Calculated properties

crystal, system, functional, remark, result
a-SiO2 with 4.1 surface OH sites per nm², "band of the umbrella of CH3 bonded to C (one mode per cell) at the reacting site after the step O-H* + Si(nPr)(OMe)3 → O-Si(nPr)(OMe)2* + MeOH, 1.5 nm² cell", PBEsol, "not checked against measurements; one small patch, and a learned potential made the glass; the product may have lower forms; rough, from few k-points", "infrared intensity (per cell, summed over both in-plane directions) 1.9 km/mol"
β-Si3N4(0001) covered with NH2 (6.0 nm⁻²) and NH (6.0 nm⁻²), "band of the symmetric N-H stretch of weakly hydrogen-bonded NH2 bonded to Si (5 modes per cell) at the reacting site before the step N-H* + Hf(NMe2)4 → N-Hf(NMe2)3* + HNMe2, 1.5 nm² cell", PBEsol, "not checked against measurements; rough, from few k-points", "infrared intensity (per cell, summed over both in-plane directions) 1200 km/mol"
Si(110) slab with a single H atom adsorbed on every top-layer atom, "band of the bend of SiH bonded to three Si (24 modes per cell), 1.3 nm² cell", PBEsol, "not checked against measurements; rough, from few k-points", "infrared intensity (per cell, summed over both in-plane directions) 6500 km/mol"
hydrogen-covered germanium (111), "band of the bend of GeH bonded to three Ge (2 modes per cell) at the reacting site before the step AsH3(g) + H* → AsH2* + H2(g) (at a surface Ge atom), 1.2 nm² cell", PBEsol, not checked against measurements, "infrared intensity (per cell, field normal to the surface) 0.0 km/mol"